Relaxed structures from a DFT study of Cr on Zn's site in ZnS (F-43m)

They can include metastable forms and reference structures, such as a clean host or a free molecule. Learned potentials proposed many of the starting structures, and made any amorphous part.

A periodic cell (CrS128Zn127, charge +1, net moment 3 μB), relaxed in r2SCAN:
256
Lattice="-10.7803 10.7803 10.7803 10.7803 -10.7803 10.7803 10.7803 10.7803 -10.7803" pbc="T T T"
Zn 5.39 5.391 -5.392
Zn 8.084 8.085 -5.386
S 12.127 6.741 -4.052
S 6.741 12.128 -4.052
S 4.043 4.044 -4.041
S 14.826 4.041 -4.04
S 6.738 6.739 -4.046
S 9.434 9.434 -4.05
S 4.041 14.826 -4.04
Zn 5.411 2.707 -2.707
Zn 10.78 2.698 -2.697
Zn 16.164 2.692 -2.69
Zn 2.707 5.412 -2.707
Zn 8.092 5.395 -2.699
Zn 13.474 5.392 -2.699
Zn 5.395 8.092 -2.699
Zn 10.782 8.086 -2.697
Zn 2.697 10.78 -2.697
Zn 8.086 10.783 -2.697
Zn 5.392 13.474 -2.699
Zn 2.692 16.164 -2.69
S 12.126 4.048 -1.351
S 9.435 6.742 -1.351
S 6.742 9.436 -1.351
S 4.047 12.126 -1.351
S 9.435 1.349 -1.347
S 14.814 1.35 -1.347
S 4.064 1.356 -1.347
S 6.746 4.049 -1.348
S 1.356 4.064 -1.347
S 4.049 6.746 -1.348
S 1.349 9.436 -1.347
S 1.349 14.815 -1.347
Zn 5.416 0.004 -0.001
Zn 10.78 0 0.002
Zn 8.095 2.701 0
Zn 13.466 2.7 0.001
Zn 2.777 2.778 -0.044
Zn 0.004 5.416 -0.001
Zn 5.416 5.416 -0.006
Zn 10.781 5.395 -0.001
Zn 2.7 8.095 0
Zn 8.093 8.093 -0.003
Zn -0.001 10.78 0.002
Zn 5.394 10.781 -0.001
Zn 2.7 13.466 0.001
Cr -0.001 0 0.12
S 14.812 -1.351 1.349
S 4.053 -1.343 1.343
S 17.506 1.343 1.343
S 1.403 1.404 1.295
S 6.747 1.351 1.349
S 12.124 1.352 1.349
S 9.436 4.048 1.35
S 14.819 4.046 1.347
S -1.344 4.054 1.343
S 1.35 6.748 1.349
S 12.128 6.74 1.348
S 4.048 9.437 1.35
S 9.436 9.436 1.349
S 1.351 12.125 1.349
S 6.739 12.129 1.348
S 4.045 14.82 1.347
S 1.342 17.506 1.343
S 4.073 4.074 1.356
S 6.751 6.751 1.353
Zn 2.727 -0.011 2.702
Zn 8.094 -0.002 2.696
Zn 13.465 0.002 2.696
Zn 18.832 0.01 2.702
Zn -0.011 2.727 2.702
Zn 5.408 2.702 2.694
Zn 10.781 2.702 2.7
Zn 16.156 2.703 2.7
Zn 2.701 5.408 2.694
Zn 8.092 5.395 2.698
Zn 13.472 5.395 2.698
Zn -0.003 8.094 2.696
Zn 5.394 8.092 2.698
Zn 10.781 8.087 2.693
Zn 2.701 10.782 2.7
Zn 8.086 10.781 2.693
Zn 0.001 13.466 2.696
Zn 5.395 13.473 2.698
Zn 2.702 16.157 2.7
Zn 0.01 18.833 2.702
S 14.815 -4.047 4.046
S 17.517 -1.356 4.033
S 1.339 -1.34 4.017
S 6.74 -1.348 4.042
S 12.124 -1.349 4.042
S -1.341 1.34 4.017
S 9.435 1.348 4.042
S 14.819 1.348 4.042
S 4.042 1.355 4.033
S 1.355 4.042 4.033
S 6.744 4.047 4.046
S -1.349 6.74 4.042
S 4.046 6.744 4.046
S 9.437 6.742 4.05
S 1.348 9.436 4.042
S 6.742 9.438 4.05
S -1.349 12.124 4.042
S -4.048 14.816 4.046
S 1.347 14.82 4.042
S -1.356 17.518 4.033
S 9.431 -4.052 4.051
S 12.128 4.051 4.051
S -4.052 9.432 4.051
S 4.051 12.128 4.051
Zn 5.391 -5.392 5.392
Zn 10.779 -5.397 5.4
Zn 2.695 -2.696 5.382
Zn 8.087 -2.697 5.393
Zn 13.471 -2.692 5.388
Zn -0.001 0 5.391
Zn 5.392 -0.003 5.387
Zn 10.78 0 5.391
Zn 16.167 0.002 5.387
Zn -2.696 2.695 5.382
Zn 2.695 2.695 5.394
Zn 8.088 2.692 5.388
Zn 13.472 2.697 5.393
Zn -5.393 5.392 5.392
Zn -0.003 5.393 5.387
Zn 5.389 5.389 5.388
Zn 10.78 5.397 5.4
Zn -2.698 8.087 5.393
Zn 2.691 8.088 5.388
Zn 8.08 8.081 5.389
Zn -5.398 10.78 5.4
Zn -0.001 10.78 5.391
Zn 5.396 10.78 5.4
Zn -2.693 13.472 5.388
Zn 2.696 13.473 5.393
Zn 0.002 16.168 5.387
S 6.738 -4.046 6.74
S 12.123 -4.038 6.738
S 4.038 -1.348 6.728
S 9.43 -1.346 6.737
S 14.825 -1.347 6.732
S 1.345 1.346 6.731
S 6.734 1.347 6.732
S 12.129 1.346 6.737
S -1.348 4.038 6.728
S 4.041 4.041 6.734
S 9.436 4.038 6.738
S -4.047 6.739 6.74
S 1.346 6.735 6.732
S 6.735 6.736 6.74
S -1.346 9.431 6.737
S 4.038 9.437 6.738
S 9.434 9.435 6.745
S -4.039 12.124 6.738
S 1.345 12.129 6.737
S -1.348 14.825 6.732
S 9.436 -6.756 6.764
S 12.123 6.755 6.764
S -6.756 9.436 6.764
S 6.755 12.124 6.764
Zn 10.814 -8.075 8.093
Zn 8.087 -5.384 8.09
Zn 5.387 -2.694 8.082
Zn 10.78 -2.686 8.086
Zn 2.693 -0.003 8.083
Zn 8.081 0 8.084
Zn -0.004 2.694 8.083
Zn 5.384 2.688 8.082
Zn 10.779 2.686 8.086
Zn -2.695 5.388 8.082
Zn 2.687 5.385 8.082
Zn 8.072 5.368 8.074
Zn -5.385 8.088 8.09
Zn -0.001 8.082 8.084
Zn 5.367 8.072 8.074
Zn 10.745 8.074 8.093
Zn 8.074 10.746 8.093
Zn -8.075 10.814 8.093
Zn -2.687 10.78 8.086
Zn 2.685 10.78 8.086
S 6.752 -6.753 9.437
S 4.046 -4.047 9.43
S 9.43 -4.035 9.434
S 1.348 -1.349 9.43
S 6.732 -1.346 9.429
S -1.349 1.348 9.43
S 4.037 1.344 9.43
S 9.43 1.344 9.433
S -4.047 4.047 9.43
S 1.343 4.038 9.43
S 6.73 4.033 9.432
S -1.347 6.732 9.429
S 4.033 6.731 9.432
S 9.423 6.715 9.433
S -6.753 6.753 9.437
S -4.036 9.43 9.434
S 1.344 9.431 9.433
S 6.715 9.424 9.433
S 9.488 -9.489 9.495
S -9.489 9.488 9.495
Zn 8.002 8.002 10.736
Zn 8.072 -8.073 10.814
Zn 5.391 -5.392 10.782
Zn 2.696 -2.697 10.778
Zn 8.079 -2.687 10.781
Zn -0.001 0 10.777
Zn 5.385 -0.001 10.779
Zn -2.698 2.697 10.778
Zn 2.686 2.687 10.777
Zn 8.078 2.685 10.78
Zn -5.392 5.391 10.782
Zn -0.002 5.385 10.779
Zn 5.363 5.364 10.775
Zn 10.775 5.364 10.779
Zn -8.074 8.073 10.814
Zn -2.687 8.08 10.781
Zn 2.684 8.079 10.78
Zn 5.363 10.776 10.779
S 6.734 -4.04 12.127
S 4.039 -1.349 12.128
S 9.427 -1.345 12.13
S 1.343 1.343 12.129
S 6.731 1.343 12.13
S -1.349 4.04 12.128
S 4.028 4.028 12.134
S 9.428 4.032 12.13
S -4.041 6.734 12.127
S 1.343 6.732 12.13
S 6.705 6.706 12.136
S -1.345 9.428 12.13
S 9.376 9.376 12.075
Zn 8.077 -5.377 13.48
Zn 5.384 -2.693 13.478
Zn 2.693 -0.001 13.474
Zn 8.077 -0.002 13.48
Zn -0.002 2.693 13.474
Zn 5.385 2.688 13.478
Zn -2.693 5.385 13.478
Zn 2.687 5.385 13.478
Zn 8.078 5.372 13.475
Zn -5.378 8.077 13.48
Zn -0.002 8.078 13.48
Zn 5.371 8.078 13.475
S 6.736 -6.737 14.819
S 4.038 -4.038 14.831
S 1.347 -1.347 14.827
S -1.348 1.347 14.827
S 4.037 1.342 14.83
S -4.039 4.038 14.831
S 1.341 4.038 14.83
S -6.738 6.737 14.819
Zn 2.69 -2.691 16.175
Zn -0.001 0 16.163
Zn -2.692 2.691 16.175
Zn 2.699 2.699 16.169
S 1.345 1.345 17.525

A periodic cell (CrS128Zn127, net moment 4 μB), relaxed in r2SCAN:
256
Lattice="-10.7803 10.7803 10.7803 10.7803 -10.7803 10.7803 10.7803 10.7803 -10.7803" pbc="T T T"
Zn 5.388 5.389 -5.389
Zn 8.084 8.085 -5.401
S 12.125 6.746 -4.057
S 9.435 9.436 -4.06
S 6.745 12.126 -4.057
S 4.043 4.044 -4.037
S 9.434 4.045 -4.046
S 14.815 4.047 -4.044
S 6.739 6.74 -4.048
S 4.046 14.817 -4.044
Zn 5.402 2.701 -2.697
Zn 10.779 2.699 -2.695
Zn 16.159 2.701 -2.693
Zn 2.7 5.403 -2.697
Zn 8.09 5.397 -2.7
Zn 13.467 5.399 -2.702
Zn 5.396 8.091 -2.7
Zn 10.779 8.091 -2.706
Zn 2.698 10.78 -2.695
Zn 8.09 10.78 -2.706
Zn 5.398 13.469 -2.702
Zn 2.7 16.161 -2.692
S 9.436 6.746 -1.352
S 6.744 9.437 -1.352
S 4.062 1.354 -1.347
S 9.434 1.351 -1.345
S 14.814 1.351 -1.346
S 1.353 4.063 -1.347
S 6.746 4.051 -1.349
S 12.124 4.051 -1.35
S 4.05 6.748 -1.349
S 1.35 9.435 -1.346
S 4.05 12.125 -1.35
S 1.35 14.815 -1.346
Cr -0.001 0 0.003
Zn 5.401 0 0.001
Zn 10.779 0 0.001
Zn 16.157 0 0.001
Zn 8.09 2.702 0.002
Zn 13.469 2.702 0
Zn 2.751 2.752 -0.02
Zn -0.001 5.402 0.001
Zn 5.414 5.415 -0.003
Zn 10.779 5.399 0.001
Zn 2.701 8.091 0.002
Zn 8.095 8.096 -0.001
Zn -0.001 10.78 0.001
Zn 5.398 10.78 0.001
Zn 2.701 13.47 0
Zn -0.001 16.158 0.001
S 1.409 1.409 1.309
S 6.744 1.351 1.348
S 12.124 1.351 1.347
S 17.497 1.354 1.348
S 1.35 6.746 1.348
S 1.35 12.125 1.347
S 1.353 17.498 1.349
S 4.075 4.076 1.352
S 9.434 4.051 1.351
S 14.812 4.051 1.351
S 12.122 6.745 1.354
S 6.753 6.754 1.354
S 4.05 9.435 1.351
S 9.436 9.438 1.355
S 6.744 12.124 1.354
S 4.05 14.813 1.35
Zn 5.402 -2.701 2.699
Zn 2.704 0.012 2.666
Zn 8.089 0 2.694
Zn 13.47 0 2.694
Zn 18.855 -0.012 2.665
Zn 0.011 2.704 2.665
Zn 5.399 2.701 2.694
Zn 10.779 2.699 2.697
Zn 16.156 2.701 2.699
Zn 2.7 5.4 2.694
Zn 8.091 5.399 2.704
Zn 13.468 5.397 2.702
Zn -0.002 8.09 2.694
Zn 5.398 8.092 2.704
Zn 10.779 8.091 2.708
Zn 2.698 10.78 2.697
Zn 8.09 10.78 2.708
Zn -0.001 13.47 2.694
Zn 5.395 13.469 2.702
Zn 2.7 16.157 2.699
Zn -0.013 18.856 2.666
S 9.434 -4.045 4.048
S 14.816 -4.047 4.046
S 17.513 -1.35 4.032
S 1.341 -1.342 4.003
S 6.743 -1.347 4.043
S 12.124 -1.348 4.042
S -1.343 1.342 4.003
S 9.434 1.348 4.042
S 14.815 1.347 4.043
S 4.045 1.35 4.033
S 1.349 4.046 4.032
S 6.743 4.047 4.046
S 12.125 4.045 4.048
S -1.348 6.744 4.043
S 4.046 6.744 4.046
S -4.046 9.435 4.048
S 1.346 9.435 4.042
S -1.349 12.125 4.042
S 4.044 12.126 4.048
S 1.346 14.816 4.043
S -1.352 17.514 4.033
S 9.434 6.746 4.059
S 6.745 9.435 4.059
Zn 5.388 -5.389 5.391
Zn 10.778 -5.391 5.399
Zn 2.685 -2.686 5.366
Zn 8.087 -2.694 5.392
Zn 13.473 -2.692 5.39
Zn -0.001 0 5.363
Zn 5.388 0.001 5.383
Zn 10.779 0 5.391
Zn 16.17 -0.001 5.382
Zn -2.687 2.686 5.366
Zn 2.694 2.695 5.379
Zn 8.085 2.692 5.39
Zn 13.472 2.694 5.392
Zn -5.39 5.389 5.391
Zn 0 5.389 5.382
Zn 5.39 5.391 5.391
Zn 10.78 5.391 5.4
Zn -2.695 8.088 5.392
Zn 2.691 8.086 5.39
Zn 8.093 8.094 5.416
Zn -5.392 10.779 5.4
Zn -0.001 10.78 5.391
Zn 5.39 10.781 5.399
Zn -2.694 13.474 5.39
Zn 2.693 13.473 5.392
Zn -0.002 16.171 5.383
S 9.429 -6.734 6.749
S 6.732 -4.036 6.736
S 12.126 -4.036 6.739
S 4.033 -1.346 6.723
S 9.432 -1.345 6.74
S 14.824 -1.345 6.734
S 1.343 1.344 6.721
S 6.734 1.345 6.734
S 12.127 1.345 6.74
S -1.347 4.034 6.723
S 4.039 4.04 6.732
S 9.432 4.036 6.739
S -4.038 6.733 6.736
S 1.344 6.735 6.734
S 6.735 6.736 6.744
S -6.736 9.43 6.75
S -1.346 9.433 6.74
S 4.035 9.433 6.739
S -4.037 12.127 6.739
S 1.344 12.128 6.74
S 6.733 12.131 6.749
S 12.129 6.735 6.75
S 9.437 9.438 6.779
Zn 10.766 -8.076 8.116
Zn 8.078 -5.38 8.088
Zn 5.38 -2.688 8.078
Zn 10.78 -2.69 8.088
Zn 2.688 0 8.074
Zn 8.08 0 8.085
Zn -0.001 2.689 8.074
Zn 5.382 2.689 8.08
Zn 10.779 2.69 8.088
Zn -2.689 5.381 8.078
Zn 2.688 5.384 8.08
Zn 8.078 5.377 8.083
Zn -5.382 8.079 8.088
Zn -0.001 8.081 8.085
Zn 5.376 8.08 8.083
Zn 10.791 8.076 8.117
Zn -8.077 10.768 8.116
Zn -2.691 10.781 8.088
Zn 2.689 10.78 8.088
Zn 8.075 10.793 8.116
S 6.703 -6.704 9.43
S 4.025 -4.026 9.428
S 9.428 -4.035 9.434
S 1.342 -1.343 9.427
S 6.728 -1.345 9.431
S -1.344 1.343 9.427
S 4.034 1.343 9.428
S 9.428 1.345 9.435
S -4.028 4.027 9.428
S 1.342 4.035 9.428
S 6.728 4.033 9.431
S -6.705 6.704 9.43
S -1.346 6.729 9.431
S 4.032 6.729 9.431
S 9.425 6.718 9.433
S -4.036 9.429 9.434
S 1.344 9.429 9.435
S 6.717 9.426 9.433
S 9.37 -9.371 9.472
S -9.373 9.372 9.474
Zn 8.028 -8.029 10.801
Zn 5.364 -5.365 10.785
Zn 2.683 -2.684 10.783
Zn 8.077 -2.69 10.78
Zn -0.001 0 10.781
Zn 5.38 0 10.781
Zn -2.686 2.684 10.783
Zn 2.683 2.684 10.779
Zn 8.077 2.69 10.782
Zn -5.367 5.366 10.785
Zn -0.001 5.382 10.781
Zn 5.364 5.365 10.777
Zn -8.03 8.029 10.801
Zn 8.027 8.028 10.761
Zn -2.691 8.078 10.78
Zn 2.689 8.078 10.782
S 9.425 -6.718 12.129
S 6.728 -4.033 12.131
S 4.034 -1.343 12.134
S 9.428 -1.345 12.127
S 1.342 1.343 12.135
S 6.728 1.345 12.132
S -1.344 4.035 12.134
S 4.025 4.026 12.134
S 9.428 4.035 12.128
S -4.034 6.729 12.131
S 1.344 6.729 12.132
S 6.703 6.704 12.132
S -6.719 9.426 12.129
S -1.346 9.429 12.127
S 4.034 9.429 12.128
S 9.37 9.37 12.09
Zn 8.079 -5.377 13.479
Zn 5.382 -2.689 13.482
Zn 2.688 0 13.488
Zn 8.08 0 13.477
Zn -0.001 2.689 13.488
Zn 5.38 2.688 13.484
Zn -2.69 5.384 13.482
Zn 2.687 5.381 13.484
Zn 8.078 5.38 13.475
Zn -0.001 8.081 13.477
Zn 5.379 8.079 13.475
S 6.735 -6.736 14.818
S 4.039 -4.04 14.83
S 1.343 -1.344 14.842
S -1.346 1.344 14.842
S 4.033 1.345 14.839
S -4.041 4.04 14.83
S 1.344 4.035 14.839
S 6.732 4.036 14.826
S -6.737 6.736 14.818
Zn 2.694 -2.695 16.183
Zn -0.001 0 16.199
Zn -2.696 2.695 16.183
Zn 2.685 2.686 16.197
S 1.341 1.342 17.559

A periodic cell (CrS128Zn127, charge -1, net moment 5 μB), relaxed in r2SCAN:
256
Lattice="-10.7803 10.7803 10.7803 10.7803 -10.7803 10.7803 10.7803 10.7803 -10.7803" pbc="T T T"
S 9.382 9.383 -9.382
Zn 10.758 8.09 -8.089
Zn 8.089 10.759 -8.089
S 9.43 6.719 -6.718
S 6.718 9.431 -6.718
Zn 5.387 5.388 -5.387
Zn 10.778 5.383 -5.383
Zn 8.082 8.083 -5.395
Zn 5.383 10.779 -5.383
S 4.042 4.042 -4.042
S 9.433 4.035 -4.034
S 14.819 4.045 -4.044
S 6.735 6.736 -4.039
S 12.128 6.737 -4.042
S 4.034 9.434 -4.034
S 9.432 9.433 -4.047
S 6.736 12.129 -4.042
S 4.044 14.819 -4.044
Zn 5.381 2.689 -2.689
Zn 10.781 2.69 -2.69
Zn 16.175 2.698 -2.697
Zn 2.689 5.382 -2.689
Zn 8.084 5.389 -2.694
Zn 13.475 5.392 -2.695
Zn 5.388 8.084 -2.694
Zn 10.779 8.087 -2.701
Zn 2.69 10.782 -2.69
Zn 8.086 10.779 -2.701
Zn 5.391 13.475 -2.695
Zn 2.697 16.176 -2.697
S 4.038 1.35 -1.349
S 9.43 1.345 -1.345
S 14.827 1.347 -1.347
S 1.349 4.039 -1.349
S 6.738 4.043 -1.348
S 12.129 4.042 -1.345
S 4.043 6.738 -1.348
S 9.434 6.739 -1.348
S 1.345 9.431 -1.345
S 6.738 9.435 -1.348
S 4.041 12.129 -1.345
S 1.347 14.827 -1.347
Cr -0.001 0 0
Zn 5.371 0 0
Zn 10.78 0 0
Zn 16.188 0 0
Zn 2.69 2.69 0.022
Zn 8.078 2.693 0.002
Zn 13.481 2.693 -0.001
Zn -0.001 5.372 0
Zn 5.396 5.397 0.002
Zn 10.78 5.39 0
Zn 2.693 8.079 0.001
Zn 8.089 8.09 -0.001
Zn -0.001 10.78 0
Zn 5.39 10.78 0
Zn 2.693 13.482 -0.001
Zn -0.001 16.189 0
S 9.43 -1.345 1.346
S 14.827 -1.347 1.348
S 6.733 1.347 1.348
S 12.129 1.345 1.346
S 9.431 4.042 1.346
S 14.822 4.043 1.349
S 1.347 6.733 1.348
S 6.745 6.745 1.347
S 12.126 6.739 1.349
S -1.346 9.431 1.346
S 4.041 9.431 1.346
S 1.345 12.13 1.346
S 6.738 12.126 1.349
S -1.348 14.827 1.348
S 4.043 14.822 1.349
S 4.038 -1.35 1.35
S 17.521 1.35 1.35
S 1.397 1.398 1.398
S -1.35 4.039 1.35
S 4.061 4.061 1.35
S 9.434 9.435 1.35
S 1.349 17.522 1.35
Zn 5.382 -2.689 2.69
Zn 10.781 -2.69 2.691
Zn 16.175 -2.698 2.698
Zn 2.69 0.022 2.691
Zn 8.078 0.001 2.694
Zn 13.481 -0.001 2.694
Zn 0.021 2.69 2.691
Zn 5.384 2.698 2.698
Zn 10.778 2.69 2.691
Zn 16.178 2.689 2.69
Zn -2.69 5.382 2.69
Zn 2.697 5.385 2.698
Zn 8.085 5.392 2.696
Zn 13.476 5.389 2.695
Zn 0 8.079 2.694
Zn 5.391 8.085 2.696
Zn 10.781 8.087 2.702
Zn -2.691 10.782 2.691
Zn 2.69 10.779 2.691
Zn 8.086 10.781 2.702
Zn -0.002 13.482 2.694
Zn 5.388 13.476 2.695
Zn -2.698 16.176 2.698
Zn 2.689 16.179 2.69
S 4.042 -4.042 4.043
S 9.433 -4.035 4.035
S 14.819 -4.045 4.045
S 1.349 -1.35 4.039
S 6.738 -1.349 4.044
S 12.129 -1.346 4.042
S -1.35 1.35 4.039
S 9.431 1.346 4.042
S 14.822 1.349 4.044
S -4.043 4.042 4.043
S 6.741 4.045 4.045
S 12.126 4.035 4.035
S -1.349 6.738 4.044
S 4.044 6.741 4.045
S 9.431 6.737 4.043
S -4.036 9.434 4.035
S 1.345 9.431 4.042
S 6.736 9.432 4.043
S -1.346 12.129 4.042
S 4.034 12.127 4.035
S -4.045 14.819 4.045
S 1.348 14.822 4.044
S 4.061 1.35 4.062
S 1.349 4.061 4.062
Zn 5.387 -5.388 5.388
Zn 10.778 -5.383 5.384
Zn 2.689 -2.689 5.383
Zn 8.084 -2.695 5.389
Zn 13.475 -2.696 5.392
Zn -0.001 0 5.373
Zn 5.396 0.001 5.397
Zn 10.78 0 5.391
Zn -2.69 2.689 5.383
Zn 2.697 2.698 5.385
Zn 8.085 2.696 5.392
Zn 13.476 2.695 5.389
Zn -5.389 5.388 5.388
Zn 0.001 5.397 5.397
Zn 5.392 5.392 5.393
Zn 10.781 5.383 5.384
Zn -2.695 8.084 5.389
Zn 2.695 8.085 5.392
Zn 8.09 8.091 5.399
Zn -5.384 10.779 5.384
Zn -0.001 10.78 5.391
Zn 5.383 10.782 5.384
Zn -2.696 13.475 5.392
Zn 2.694 13.476 5.389
S 9.43 -6.719 6.719
S 6.735 -4.039 6.736
S 12.128 -4.042 6.738
S 4.043 -1.349 6.739
S 9.434 -1.349 6.739
S 1.347 1.347 6.734
S 6.745 1.347 6.746
S 12.126 1.349 6.739
S -1.349 4.043 6.739
S 4.044 4.045 6.742
S 9.431 4.042 6.738
S -4.04 6.736 6.736
S 1.346 6.745 6.746
S 6.738 6.738 6.739
S 12.129 6.719 6.719
S -6.719 9.431 6.719
S -1.349 9.434 6.739
S 4.042 9.432 6.738
S 9.43 9.431 6.742
S -4.043 12.129 6.738
S 1.348 12.126 6.739
S 6.718 12.13 6.719
Zn 10.758 -8.09 8.09
Zn 8.082 -5.396 8.083
Zn 5.388 -2.695 8.085
Zn 10.779 -2.702 8.087
Zn 2.693 0.001 8.079
Zn 8.089 -0.001 8.091
Zn 0 2.693 8.079
Zn 5.391 2.696 8.086
Zn 10.781 2.702 8.087
Zn -2.695 5.389 8.085
Zn 2.695 5.392 8.086
Zn 8.09 5.398 8.091
Zn -5.396 8.083 8.083
Zn -0.002 8.09 8.091
Zn 5.398 8.091 8.091
Zn 10.801 8.09 8.09
Zn -8.09 10.759 8.09
Zn -2.702 10.779 8.087
Zn 2.701 10.781 8.087
Zn 8.089 10.802 8.09
S 9.382 -9.383 9.383
S 6.718 -6.719 9.431
S 4.034 -4.035 9.434
S 9.432 -4.047 9.433
S 1.345 -1.345 9.431
S 6.738 -1.349 9.435
S -1.346 1.345 9.431
S 4.041 1.346 9.432
S 9.434 1.35 9.435
S -4.036 4.035 9.434
S 1.345 4.042 9.432
S 6.736 4.042 9.432
S -6.719 6.719 9.431
S -1.349 6.739 9.435
S 4.042 6.737 9.432
S 9.43 6.741 9.431
S -9.383 9.383 9.383
S -4.048 9.433 9.433
S 1.349 9.435 9.435
S 6.741 9.431 9.431
Zn 8.089 -8.09 10.759
Zn 5.383 -5.383 10.779
Zn 2.69 -2.69 10.782
Zn 8.086 -2.702 10.78
Zn -0.001 0 10.781
Zn 5.39 0 10.781
Zn -2.691 2.69 10.782
Zn 2.69 2.69 10.779
Zn 8.086 2.702 10.782
Zn -5.384 5.383 10.78
Zn -0.001 5.39 10.781
Zn 5.383 5.383 10.782
Zn -8.09 8.09 10.759
Zn -2.702 8.087 10.78
Zn 2.701 8.087 10.782
Zn 8.089 8.09 10.802
S 6.736 -4.042 12.129
S 4.041 -1.346 12.13
S 1.345 1.345 12.13
S 6.738 1.349 12.127
S -1.346 4.042 12.13
S 4.034 4.035 12.127
S -4.043 6.737 12.129
S 1.348 6.739 12.127
S 6.718 6.719 12.13
Zn 5.391 -2.696 13.476
Zn 2.693 -0.001 13.482
Zn -0.002 2.693 13.482
Zn 5.388 2.695 13.477
Zn -2.696 5.392 13.476
Zn 2.694 5.389 13.477
S 4.044 -4.045 14.82
S 1.347 -1.347 14.828
S -1.348 1.347 14.828
S 4.043 1.349 14.823
S -4.045 4.045 14.82
S 1.348 4.043 14.823
Zn 2.697 -2.698 16.177
Zn -0.001 0 16.189
Zn -2.698 2.698 16.177
Zn 2.689 2.689 16.179
S 1.349 1.35 17.522
